{"compound": "SeOF2", "space_group": "P21/m", "system": "at 3 GPa", "method": "HSE06+D3", "calculated band gap [eV]": 5.44}
{"compound": "MgCu2GeSe3Te", "space_group": "Cm", "system": "on the lattice of MgCu2SiSe3Te", "method": "HSEsol+SOC", "calculated band gap [eV]": 1.15}
{"compound": "ordered PbSe₀.₈Te₀.₂", "space_group": "R3̄m", "system": "-2% (0001) biaxial strain", "method": "HSE", "volume [Å³ per atom]": 29.7}
{"compound": "MgVAsO₂F₈", "space_group": "Cm", "method": "r²SCAN+D3(BJ)", "remark": "without LO-TO splitting", "highest zone-center phonon frequency [cm⁻¹]": 1129}
{"compound": "ordered Sn₀.₂Si₀.₈C", "space_group": "I4̄m2", "method": "mBJ", "mean electron effective mass [electron masses]": 0.33}
{"compound": "Ca₄Zn₃HgAs₄", "space_group": "P1", "method": "PBE0", "calculated band gap [eV]": 1.53}
{"compound": "CaFeOS", "space_group": "P2₁", "system": "-1.2% (100) biaxial strain", "method": "GGA-PBEsol", "highest zone-centre vibration of the computed cell [cm⁻¹]": 592.4, "largest spin moment on one atom [μB]": 2.741, "energy relative to the unstrained cell [meV/atom]": 2.101, "mean in-plane stress, positive in tension [GPa]": -1.683}
{"compound": "Sr₂Ni₂Ru₂Si₃Ge", "space_group": "C2", "system": "biaxially strained by +1.5% in the (001) plane, cell otherwise fixed", "method": "r²SCAN+rVV10", "calculated band gap [eV]": 0.00}
{"compound": "SrSnSb₂O₈", "space_group": "C2/m", "method": "r²SCAN+D3(BJ)-ATM", "remark": "doubtful", "hole mass (harmonic mean over directions) [m_e]": 2.682}
{"compound": "BeZn₃S₂Se₂", "space_group": "Pm", "method": "GGA-PBEsol", "bulk modulus [GPa]": 73}
{"compound": "CdZn₂STe₂", "space_group": "I4̄m2", "system": "under uniaxial strain of +1.5% in the [001] direction", "method": "GGA-PBEsol", "lowest optical phonon at the zone centre (negative if imaginary) [cm⁻¹]": 37.43}
{"compound": "Zr₂GeSiO₈", "space_group": "C2/m", "method": "r²SCAN", "lowest optical phonon at the zone centre (negative if imaginary) [cm⁻¹]": 66.80, "mean electronic relative permittivity": 4.357, "long-wavelength refractive index (mean over directions)": 2.087}
{"compound": "Mn₅Si", "space_group": "R32", "method": "TM", "remark": "doubtful", "formation energy [eV per atom]": -0.15}
{"compound": "YBrCl₂", "space_group": "P1", "method": "HSE06+D3", "lowest optical phonon at the zone centre (negative if imaginary) [cm⁻¹]": 44.14}
{"compound": "Ag₂PbBr₄", "space_group": "C2/m", "method": "WC", "formation energy [eV per atom]": -0.70}
{"compound": "Ta5Al", "space_group": "Cmmm", "method": "r²SCAN-L", "density of states within about 0.2 eV of the Fermi level [states/eV per atom]": 1.004}
{"compound": "Y₆PdPtAg₄", "space_group": "I4/mmm", "method": "MACE-MPA-0 (machine-learned potential)", "formation energy [eV per atom]": -0.59}
{"compound": "tetragonal WO3", "space_group": "P4/ncc", "system": "+3% uniaxial strain along [110]", "method": "r²SCAN", "calculated band gap [eV]": 0.91, "experiment": "unstrained WO3 (γ, monoclinic I): band gap = 2.6 eV (298 K)"}
{"compound": "CsRbLi₄AsP", "space_group": "Pmm2", "method": "rVV10+SOC", "shear modulus (Hill average) [GPa]": 12.02, "Young's modulus (Hill average) [GPa]": 30.29, "highest zone-centre vibration of the computed cell [cm⁻¹]": 445.5, "energy of mixing from CsRbLi4As2 and CsRbLi4P2 in the Pmm2 structure [meV/atom]": 2.369, "Poisson's ratio (Hill average)": 0.260, "longitudinal speed of sound in a polycrystal [km/s]": 3.572}
{"compound": "Cs₂RbTlPd₂S₄", "space_group": "Cm", "system": "[001], [010] shear strain component = +2.25%", "method": "r²SCAN+SOC", "calculated smallest direct gap [eV]": 1.497}
{"compound": "YAu2Al", "space_group": "Fm-3m", "method": "r²SCAN", "formation energy [eV per atom]": -0.75}
{"compound": "Na₃VS₂Se₂", "space_group": "Fmm2", "method": "GGA-PBEsol", "bulk modulus [GPa]": 25}
{"compound": "SrIrCoSi₂", "space_group": "I4̄m2", "method": "HSE", "elastic constant C33 [GPa]": 91.29, "elastic constant C44 [GPa]": 89.46, "Poisson's ratio (Hill average)": 0.167, "longitudinal speed of sound in a polycrystal [km/s]": 5.134, "transverse speed of sound in a polycrystal [km/s]": 3.246, "elastic Debye temperature [K]": 413.0}
{"compound": "CdZnGe₂Bi₄", "space_group": "I4̄", "system": "-4.5% (001) biaxial strain", "method": "r²SCAN", "volume [Å³ per atom]": 31.9}